Q: What does Boltzmann transport with scattering in proportion to the density of states (r2SCAN's bands fitted to HSE06's, with spin-orbit coupling) give for orthorhombic CdCu2S4Si (space group #26)?
A: The Seebeck coefficient α with DOS-proportional scattering at a p-type doping level of 10²¹ cm⁻³ and 600 K is 49 μV K⁻¹.

Task: estimate the Boltzmann transport with scattering in proportion to the density of states (r2SCAN's bands fitted to HSE06's, with spin-orbit coupling) result for orthorhombic Cs2Te (space group #62) (temperature: 600, bands: hse06, doping: 21).
Answer: Seebeck coefficient α with DOS-proportional scattering at a p-type doping level of 10²¹ cm⁻³ and 600 K 33 μV K⁻¹

Q: What does Boltzmann transport with scattering in proportion to the density of states (r2SCAN's bands fitted to HSE06's, with spin-orbit coupling) give for tetragonal AlGaN4SiZn (space group #82) (temperature: 600, bands: hse06, doping: 21)?
A: The Seebeck coefficient α with DOS-proportional scattering at a p-type doping level of 10²¹ cm⁻³ and 600 K is 166 μV K⁻¹.

Q: What does Boltzmann transport with scattering in proportion to the density of states (r2SCAN's bands fitted to HSE06's, with spin-orbit coupling) give for tetragonal Ag3PSe4 (space group #121) (temperature: 600, bands: hse06, doping: 21)?
A: The Seebeck coefficient α with DOS-proportional scattering at a p-type doping level of 10²¹ cm⁻³ and 600 K is 126 μV K⁻¹.

Task: estimate the Boltzmann transport with scattering in proportion to the density of states (r2SCAN's bands fitted to HSE06's, with spin-orbit coupling) result for titanite-type CaGe2O5 (space group C2/c).
Answer: Seebeck coefficient α with DOS-proportional scattering at a p-type doping level of 10²¹ cm⁻³ and 600 K 163 μV K⁻¹

Task: estimate the Boltzmann transport with scattering in proportion to the density of states (r2SCAN's bands fitted to HSE06's, with spin-orbit coupling) result for orthorhombic CdO2Sr (space group #62).
Answer: Seebeck coefficient α with DOS-proportional scattering at a p-type doping level of 10²¹ cm⁻³ and 600 K 155 μV K⁻¹

Q: What does Boltzmann transport with scattering in proportion to the density of states (r2SCAN's bands fitted to HSE06's, with spin-orbit coupling) give for tetragonal Br2CdCsI (space group #123) (temperature: 600, bands: hse06, doping: 21)?
A: The Seebeck coefficient α with DOS-proportional scattering at a p-type doping level of 10²¹ cm⁻³ and 600 K is 42 μV K⁻¹.

Q: What does Boltzmann transport with scattering in proportion to the density of states (r2SCAN's bands fitted to HSE06's, with spin-orbit coupling) give for cubic ordered CsMg0.5Cd0.5Br3 (space group #225) (temperature: 600, bands: hse06, doping: 21)?
A: The Seebeck coefficient α with DOS-proportional scattering at a p-type doping level of 10²¹ cm⁻³ and 600 K is 73 μV K⁻¹.